At the WC level, wurtzite zinc selenide shows a calculated band gap of 1.23 eV. Measurements on it find a band gap of 2.8 eV (wurtzite, 0 K, direct).
According to PBE+D3(BJ), Hf2P3I3 [Pm] (-2% biaxial strain in the (001) plane) has a lattice constant a of 7.696 Å, a lattice constant b of 3.584 Å, a lattice constant c of 8.817 Å, a density of 6.119 g/cm³, a mean distance to the nearest neighbour of 2.538 Å and a shortest distance from P to its first shell of neighbours of 2.194 Å.
According to SevenNet-l3i5 (machine-learned potential), ordered SnTe0.5S0.5 [P4/mmm, #123] (using the Pb2TeS cell parameters) has a shear modulus (Hill average) of 18.47 GPa, a Young's modulus (Hill average) of 45.31 GPa, an elastic constant C11 of 51.71 GPa, an elastic constant C12 of 25.33 GPa, an elastic constant C13 of 5.66 GPa and an elastic constant C33 of 71.75 GPa.
At the DFT (PBE) level, YLuSe2F2 [R-3m, #166] (under biaxial strain of -1.6% in the (0001) plane) (remark: without LO-TO splitting) shows a top optical phonon of 423 cm⁻¹.
According to PET-OMat-S (machine-learned potential), CuRh2O4 [Fd-3m, #227] (-0.75% uniaxial strain parallel to [110]) has an energy relative to the unstrained cell of 0.197 meV/atom and a uniaxial stress, positive in tension of -0.786 GPa.
At the DFT (PBE) level, Pb2ZrNbO6 [P4/mmm, #123] (+2% uniaxial strain parallel to [001]) shows a density of states within about 0.2 eV of the Fermi level of 0.356 states/eV per atom, an energy relative to the unstrained cell of 3.979 meV/atom and a uniaxial stress, positive in tension of 4.547 GPa.
At the DFT (PBE) level, Pb2HfNbO6 [I4mm, #107] shows a density of states within about 0.2 eV of the Fermi level of 0.393 states/eV per atom.
At the CHGNet 0.3.0 (machine-learned potential) level, ordered Cd0.5Hg0.5Te [P-4m2, #115] (under 2 GPa) shows a volume of 34.8 Å³ per atom.
According to PBE+D3(BJ), SrCa2MgSn2 [Pmn21] (remark: doubtful: it includes the strain energy of another functional's geometry) has an energy of formation of -0.53 eV per atom.
At the DFT (PBE) level, CuBiO2 [P4mm, #99] shows a density of states within about 0.2 eV of the Fermi level of 0.183 states/eV per atom and a mean Fermi velocity of 5.299 10⁵ m/s.
According to DFT (PBE), Ta2Nb2CuAgAl10 [I4/mmm, #139] has a lattice constant a of 5.482 Å, a lattice constant c of 17.29 Å, a density of 6.321 g/cm³, a mean distance to the nearest neighbour of 2.729 Å, a shortest distance from Nb to its first shell of neighbours of 2.741 Å and a longest distance from Nb to its first shell of neighbours of 2.954 Å.
According to rigid-ion Morse (force field), ordered Mg0.5Zn0.5O [P4/mmm, #123] (under biaxial strain of -0.75% in the (001) plane) has a volume of 9.2 Å³ per atom.
At the MACE-MPA-0 (machine-learned potential) level, barium aluminum niobate [P4/mmm, #123] (remark: without LO-TO splitting) shows a top optical phonon of 631 cm⁻¹.
According to hybrid DFT (HSE06), a sheet of hafnium trisulfide has a calculated band gap of 2.00 eV.
According to MACE-MPA-0 (machine-learned potential), NiPd3Ge4 [Pm, #6] (under biaxial strain of +2.4% in the (001) plane) has a volume of 16.1 Å³ per atom.
According to DFT (PBEsol), K4CdP2 [R-3m, #166] (+1.6% uniaxial strain parallel to [11-20]) has a lowest optical phonon at the zone centre (negative if imaginary) of 50.88 cm⁻¹.
According to PET-OMat-S (machine-learned potential), Ga5AlSb6 [Cm] has an elastic Debye temperature of 247.3 K.
At the DFT (PBEsol) level, L10 CuNi (+3% uniaxial strain parallel to [100]) shows a lattice constant c of 3.467 Å, a density of 9.324 g/cm³, a mean distance to the nearest neighbour of 2.472 Å, a shortest distance from Cu to its first shell of neighbours of 2.472 Å, a longest distance from Cu to its first shell of neighbours of 2.540 Å and a mean transverse strain of -1.048 %.
At the DFT (PBEsol) level, fergusonite LaNbO4 [C2/c] (+1% biaxial strain in the (010) plane) shows a longest distance from Nb to its first shell of neighbours of 1.928 Å and a strain normal to the (010) plane of -0.875 %.
At the PET-MAD-S 1.6 (machine-learned potential) level, ordered W0.25Mo0.75 [P2/m, #10] (under biaxial strain of +3% in the (001) plane) shows an energy relative to the unstrained cell of 31.18 meV/atom and a mean in-plane stress, positive in tension of 10.23 GPa.
According to EAM (force field), PtNiCu2 [C2/m, #12] (under 1.5 GPa) (remark: without LO-TO splitting) has a top optical phonon of 290 cm⁻¹.
At the DFT (PBEsol) level, SrLaInO4 [I4mm, #107] shows a volume of 15.1 Å³ per atom.
According to GFN1-xTB (tight binding), ordered Ga0.2Al0.8As [Imm2, #44] has a volume of 22.1 Å³ per atom.
At the DFT-LDA level, Cu6TeSe5 [P3m1, #156] (under biaxial strain of -1% in the (0001) plane) (remark: doubtful: the k-mesh, or the interpolation on it, may be too coarse) shows a density of states within about 0.4 eV of the Fermi level of 0.348 states/eV per atom.